Calculated properties

1. otherwise H-covered Si0.25Ge0.75(001)-2×1, gain peak (mostly the antisymmetric stretch of H bonded to B and Si) in the infrared difference spectrum (after less before, reacting groups only, field normal to the surface, 20 cm-1 line width) of the step B2H6(g) → BH3* + BH3(g) (at the two atoms of one dimer (bare Si and bare Si)), 2.5 nm² cell: r2SCAN+rVV10 (remark: not checked against measurements; the product may have lower forms) height-matched single-line IR intensity gained per simulation cell 2.6 km/mol
2. bare Al(111), ordered monolayer of the carboxylic acid C7H6O2 (R-COOH → RCOO* + ½ H2, R = phenyl), 3.63 molecules per nm², 1 per cell: BEEF-vdW on rev-vdW-DF2 geometries (remark: not checked against measurements; a thicker slab binds a little more weakly) energy of reaction per attached molecule starting from the unfunctionalised substrate and the gas (negative if downhill) -1.95 eV
3. reaction AlH(CH3)2* → AlH(CH3)* + CH3* on Al-terminated γ-TiAl(110) precovered with 4.4 N(CH3)2 per nm², lateral cell area: 1.37 nm²: optB88-vdW//rev-vdW-DF2 (remark: this method puts whole depositions too far uphill; the layer rearranges into a higher form than its reference, and a lower one may exist; an adsorbed state may be short-lived) ΔE_r (each adsorbed species calculated separately) -0.89 eV
4. organosilicate glass (SiCOH) with 25% of its bridges as Si-CH2-Si (Si32C16O48H32 model), reaction Si-O + H2S → Si-SH + H-O of one molecule with one Si-O bond, attack on Si bonded to 4 O, cleaving one typical 1.62 Å bond to O that bridges 2 Si at 136°: r2SCAN+rVV10 (remark: not checked against measurements; the glass is a bond-switching model) energy of the unreacted molecule adjacent to the bond vs. the isolated molecule and guest-free glass 0.37 eV
5. amorphous mixed oxide of indium, gallium and zinc in the atomic proportions 5:1:3, O atom (bonded to 2 In and 2 Zn; 3.54 Å from the defect) at an O vacancy holding two H (charge +2; as one H on metal and a hydroxyl; the missing O was bonded to 2 In, 1 Ga and 1 Zn; nearest metals In at 2.2 Å, Zn at 2.2 Å, In at 2.3 Å, Ga at 2.3 Å and In at 3.4 Å): LAK on r2SCAN geometries (remark: such values missed their lab check; a learned potential made the glass) ¹⁷O quadrupole coupling constant (C_Q) -2.52 MHz
6. rock salt AlN with Mg on 25% of the cation sites and Hf on 25% of the cation sites, stress-free, one quasi-random Al24Mg12Hf12N48 cell: r2SCAN+rVV10 (remark: this method missed its lab check) energy relative to the wurtzite phase 90.3 meV per formula unit
7. Rh(111) (clean), band of the C-H stretch of CH3 bonded to two Rh (the higher in wavenumber of 2 such; one mode per cell) at the reacting site after the step OMe* → O* + CH3* (earlier: OMe is adsorbed alone), A_cell = 1.0 nm²: PBEsol (remark: the product may have lower forms) d_avg of the bonds involved in the stretching mode 1.106 Å
8. wurtzite CdSe (P6₃mc) with an Cl-for-Se substitution of 6.25%, 1.1×10²¹ per cm³, periodic dopant array, charge state q = 0, cell fixed to the undoped r2SCAN+rVV10 lattice, no SOC: HSE06 on r2SCAN geometries (remark: this method missed its lab check) Fermi energy E_F above the valence-band maximum (VBM) 2.887 eV, doping-induced increase in optical bandgap 1.393 eV, electron effective mass from the plasma frequency 0.441 mₑ, unscreened plasma energy ħω_p 1.86 eV
9. F-passivated Ge(001)-(2×1), reaction H(g) + F* → HF(g) (abstraction by a radical) at a surface Ge atom, lateral cell area of 2.56 nm²: r2SCAN+rVV10 (remark: not checked against measurements) reaction energy ΔE, separated reactants → separated products -1.33 eV
10. hydroxylated (0001) surface of wurtzite ZnO with 5.6 bridging OH groups per nm², N atom (in C2H7InNO; bonded to 2 C and In, and to Zn of the surface) of the adsorbed product of the step O-In(NMe2)2* + H2O → O-In(NMe2)(OH)* + HNMe2 (earlier: In(NMe2)3 monomer binds at O-H and loses NMe2 as HNMe2), surface coverage 0.92 nm⁻²: r2SCAN+rVV10 (remark: the slab has an unscreened polarization field; the product may have lower forms) interatomic distance between bonded N and C atoms 1.47 Å, interatomic distance between bonded N and In atoms 2.21 Å, N–Zn(surf) bond length 2.03 Å, height above the topmost non-hydrogen atom of the adsorbate-free surface 0.9 Å
11. hydrogen-terminated silicon (111) with one hydrogen atom on every surface atom, band of the antisymmetric C-H stretch of CH3 bonded to Si (6 modes per cell) at the reacting site after the step Si-H* + SiMe3(NMe2) → Si-SiMe3* + HNMe2, A_cell = 1.2 nm²: PBEsol (remark: not checked against measurements; the product may have lower forms) out-of-plane IR intensity per cell 8.0 km/mol
12. the aqueous equilibrium [Mn(C2H8N2)(H2O)4]²⁺ ⇌ [Mn(C2H8N2)(OH)(H2O)3]⁺ + H⁺, ligand, in any protonation state: ethylenediamine: ωB97M-V/SMD//B3LYP-D4 with 12 explicit outer waters (remark: this method missed its lab check; the method's mean absolute error on like measurements is 1.6 log units; a structure keeps a stray imaginary mode) acid ionization constant (pK_a) at 25 °C 8.6, standard Gibbs free energy change for the reaction at 25 °C 49.3 kJ/mol